1T-NbTe₂, -2.4% axial strain in the [112̄0] direction / r2SCAN+D3(BJ) / mean transverse strain 0.646 %
VNbHf₂N₄ (space group Cm, monoclinic) / DFT (r2SCAN) / density of states within about 0.4 eV of the Fermi level 0.248 states/eV per atom
MoPbO2 (space group P3m1) / r2SCAN+rVV10 / volume 14 Å³ per atom
C₂H₄N₂S₂ (space group P2₁/c, monoclinic), under 3 GPa pressure / r2SCAN+D3(BJ) (remark: doubtful) / mean electron mass 1.90 electron masses
Co₇Mo (space group P6̄m2, hexagonal) / MACE-MPA-0 (machine-learned potential) / energy of formation 0.0 eV per atom
Ga₂MgGeO₆ (space group R3, rhombohedral), fixed MgGa₂SnO₆ cell / HLE17 / hole mass (harmonic mean over directions) 2.374 m_e
CrCu3 (space group Pm-3m) / PET-OMat-S (machine-learned potential) (remark: not the ground state) / shear modulus (Hill average) 38.24 GPa / Young's modulus (Hill average) 102.5 GPa / elastic constant C11 132.7 GPa / elastic constant C12 93.56 GPa / elastic constant C44 59.78 GPa / Poisson's ratio (Hill average) 0.340
AlCuCoRu (space group P4mm, tetragonal), under +3% shear between [001] and [110] / hybrid DFT (HSE06) (remark: doubtful: the cells may be in different spin or electronic states, so their differences needn't come from the stated change) / net moment 0.6 μB per atom
CoP₂O₆ (space group P3̄1m, trigonal) / DFT (r2SCAN) (remark: not the ground state) / energy of formation -2.0 eV per atom
K3Ag3SbAs (space group R3m), at 4.5 GPa / PET-OMat-S (machine-learned potential) / volume 26 Å³ per atom
MoZr₂Ca (space group P4/mmm, tetragonal) / DFT (PBEsol) / volume 24 Å³ per atom
In5AlGa2PAs7 (space group Pm), -4.5% biaxial strain in the (100) plane / hybrid DFT (HSE06) / calculated band gap 0.8 eV
Sn₂In₃PtSr₃ (space group P6̄2m, hexagonal) / PET-OMat-S (machine-learned potential) / bulk modulus 43 GPa
AlMo₄GeC₂ (space group P6̄m2, hexagonal) / r2SCAN+rVV10 / volume 13 Å³ per atom
PbHgCu₂S₄ (space group I4̄2m, tetragonal) / PET-MAD-S 1.6 (machine-learned potential) / bulk modulus 65 GPa
CdSiP₂ (space group I4̄2d, tetragonal), -2.4% axial strain in the [110] direction / hybrid DFT (HSE06) / volume 21 Å³ per atom
Sn₂Rh (space group Fm3̄m, cubic) / DFT (r2SCAN) / energy of formation -0.4 eV per atom
AgGe₂Te₃ (space group C2/c, monoclinic), (010) in-plane biaxial strain of +2% / DFT (r2SCAN) / longest distance from Ge to its first shell of neighbours 3.022 Å / strain normal to the (010) plane -1.624 %
W₂Mo₂S₇Te (space group P3m1, trigonal), -0.8% axial strain in the [112̄0] direction / rev-vdW-DF2 / volume 19 Å³ per atom
Cu₄PbSrO₆ (space group C2/m, monoclinic), -1.5% axial strain in the [100] direction / DFT (PBEsol) / volume 13 Å³ per atom
Al₃CoRu₂ (space group P4/mmm, tetragonal) / r2SCAN-L / density of states within about 0.2 eV of the Fermi level 0.665 states/eV per atom
TaNbSe (space group Imma) / HSE03 / density of states within about 0.4 eV of the Fermi level 0.506 states/eV per atom
PbCs₂F₆ (space group Fm3̄m, cubic) / DFT (LDA) (remark: doubtful) / hole mass (harmonic mean over directions) 6.355 m_e
LiNbO3-type SnZnO₃ (space group R3c, rhombohedral), (112̄0) in-plane biaxial strain of +1.5% / PBE0 / calculated smallest direct gap 3.647 eV [lab value: unstrained SnZnO3 (R3c): band gap = 3.4 eV]